## tetragonal Ag2Cu5 (space group I4/mmm, no. 139)
DFT-PBEsol results
lowest optical-branch frequency at the BZ center (negative for an imaginary mode): 73.75 cm^-1

## Lu7InO12 (space group Pm)
DFT-PBEsol results
calculated band-gap energy: 2.38 eV

## hexagonal SnHgSe2 (space group P6_3mc, no. 186)
rVV10 results
remark: without LO-TO splitting
maximum zone-center phonon frequency (no LO-TO splitting): 193 cm^-1

## rhombohedral KNaPb2Br6 (space group R3, no. 146), +1.6% uniaxial deformation along [1-100]
BEEF-vdW results
calculated band-gap energy: 2.95 eV

## trigonal SrInGeH (space group P3m1, no. 156)
DFT-HSE06 results
calculated Eg (direct): 1.127 eV

## orthorhombic GaAlBAs3 (space group Imm2, no. 44)
MN15-L results
harmonic average of the effective mass of holes over crystal directions: 0.245 mₑ

## BaCa2Mg (space group Fm-3m)
vdW-DF3-opt2 results
calculated band-gap energy: 0.00 eV

## trigonal SiC (space group P3m1, no. 156)
GFN1-xTB (tight binding) results
lowest optical-branch frequency at the BZ center (negative for an imaginary mode): 145.1 cm^-1

## monoclinic Ca2MgAsClI2 (space group Pm, no. 6)
PET-MAD-S 1.6 (machine-learned potential) results
atomic volume: 36.8 Å3/atom

## tetragonal Ga3In2Bi5 (space group I-4m2, no. 119)
HSE12 results
DOS near EF (about ±0.2 eV): 0.024 states/eV per atom

## tetragonal Al4NAs2Bi (space group I-4, no. 82)
r²SCAN+SOC results
DOS near EF (about ±0.2 eV): 0.056 states/eV per atom

## orthorhombic In2Ga2AlAs5 (space group Imm2, no. 44), lattice parameters set to In2Ga2AlP5 values
DFT (LDA) results
calculated Eg (direct): 0.571 eV

## orthorhombic GeS2 (space group Fdd2, no. 43), sheared by +4.5% between the [001] and [010] axes
DFT-r2SCAN results
calculated Eg (direct): 2.882 eV

## orthorhombic HfTaGa (space group Fmmm, no. 69)
DFT-r2SCAN results
electron-phonon coupling constant λ: 0.237
electronic mean free path at T = 300 K: 10.56 nm

## monoclinic Cu2ZnSnSe3S (space group Cm, no. 8)
r²SCAN0 results
atomic volume: 22.2 Å3/atom

## tetragonal MgZr4Zn (space group P4/mmm, no. 123)
BEEF-vdW results
heat of formation: -0.08 eV atom⁻¹

## tetragonal Fe4Ag5 (space group I4/mmm, no. 139)
DFT-PBEsol results
atomic volume: 14.6 Å3/atom

## orthorhombic Ba2Ru2RhAuB4 (space group C222, no. 21)
DFT-r2SCAN results
remark: without LO-TO splitting
maximum zone-center phonon frequency (no LO-TO splitting): 683 cm^-1

## InP
DFT-r2SCAN results
modulus of rigidity (Hill average): 34.65 GPa
modulus of elasticity (Hill average): 88.90 GPa
C11: 98.13 GPa
C12: 53.30 GPa
C44: 46.40 GPa
νH: 0.283
experiment: shear modulus = 34 GPa, Young's modulus = 86 GPa, C11 = 102.2 GPa (single crystal, 298 K), C12 = 58 GPa (zincblende), C44 = 46 GPa (single crystal, 298 K), Poisson's ratio = 0.36

## monoclinic Ac4Se3STe2 (space group Cm, no. 8)
DFT-PBEsol results
atomic volume: 33.8 Å3/atom

## SrCaNBr (space group P63mc)
r²SCAN+D4 results
lowest optical-branch frequency at the BZ center (negative for an imaginary mode): 52.14 cm^-1
⟨ε∞⟩: 4.580
directionally averaged long-wavelength refractive index: 2.140
ne − no: -0.041

## monoclinic In2AlGaS4 (space group C2, no. 5)
DFT-PBEsol results
crystallographic density Dx: 4.053 g/cm^3
mean nearest-neighbour (NN) spacing: 2.441 angstrom
lattice parameter a: 9.810 angstrom
length of lattice vector b: 8.014 angstrom
c-axis length: 5.927 angstrom
interaxial angle β in the conventional cell: 126.9 degrees

## tetragonal IrInO4 (space group I4_1md, no. 109)
DFT-HSE06 results
remark: without LO-TO splitting
maximum zone-center phonon frequency (no LO-TO splitting): 781 cm^-1

## tetragonal YPtAu2 (space group P4/mmm, no. 123)
DFT-HSE06 results
C44: -3.93 GPa